Calculations on the band of the N-H stretch of hydrogen-bonded NH2 bonded to Al (one mode per cell) at the reacting site after the step N-H* + HfCl4 → N-HfCl3* + HCl on NH2/H-terminated AlN(10-10) (one NH2 on each surface Al, one H on each surface N) (0.9 nm² cell) with r2SCAN+rVV10 (remark: noisy force constants; the product may have lower forms) yield a harmonic vibrational wavenumber ν̃ of 3356 cm^-1 and an ω_harm (D in place of H) of 2438 cm^-1.